First-principles data

Q: What does PBEsol give for monoclinic Fe3Ge5Se2Te6 (Cm)?
A: The crystal density is 6.775 g/cc, the mean NN distance is 2.647 angstrom, the cell parameter a is 6.900 angstrom, the b is 3.982 angstrom, the unit-cell parameter c is 25.95 angstrom and the lattice parameter β (conventional cell) is 90.09 degrees.

Task: estimate the PBEsol result for monoclinic NiAgRu6 (P2/m).
Answer: crystal density 11.93 g/cc, mean NN distance 2.617 angstrom, cell parameter a 4.614 angstrom, b 2.667 angstrom, unit-cell parameter c 8.882 angstrom and lattice parameter β (conventional cell) 100.2 degrees

Q: What does r2SCAN+D3(BJ) give for trigonal HfSn2S4Se2 (P-3m1)?
A: The crystal density is 5.440 g/cc, the mean NN distance is 2.594 angstrom, the cell parameter a is 3.699 angstrom, the unit-cell parameter c is 18.08 angstrom and the ⟨d⟩ from the Sn site to its 6 NNs is 2.629 angstrom.

Q: What does PBEsol give for cubic MnAgCuAl (F-43m) ((001) biaxial strain, ε = +1%)?
A: The crystal density is 7.454 g/cc, the mean NN distance is 2.637 angstrom, the shortest center-to-vertex distance in the Ag coordination polyhedron is 2.637 angstrom, the maximum first-shell bond length around silver is 2.637 angstrom and the strain perpendicular to the (001) plane is -1.746 %.

Q: What does PBEsol give for orthorhombic AgNaIn2Te4 (Amm2)?
A: The crystal density is 5.206 g/cc and the mean NN distance is 2.796 angstrom.

Task: estimate the r2SCAN result for trigonal Co3Pt4Cu5 (P3m1).
Answer: crystal density 13.63 g/cc, mean NN distance 2.540 angstrom, cell parameter a 2.647 angstrom, unit-cell parameter c 25.59 angstrom and ⟨d⟩ from the Pt site to its 12 NNs 2.717 angstrom

Q: What does r2SCAN give for Nb3Ni2 (P63/mmc)?
A: The crystal density is 7.995 g/cc, the mean NN distance is 2.486 angstrom, the cell parameter a is 3.801 angstrom, the unit-cell parameter c is 13.15 angstrom and the ⟨d⟩ from the Ni site to its 8 NNs is 2.553 angstrom.

Q: What does PBEsol give for Cr4FeCoAl6 (Amm2) (remark: not the ground state)?
A: The crystal density is 5.250 g/cc, the mean NN distance is 2.529 angstrom, the cell parameter a is 5.886 angstrom, the b is 4.153 angstrom, the unit-cell parameter c is 12.54 angstrom and the mean first-shell distance ⟨R⟩ for the Cr site is 2.696 angstrom.